Calculated properties

orthorhombic SnTiZr2O8 (Pmma) was studied in DFT-r2SCAN, where its mean atomic volume equals 12.1 Å³ per atom.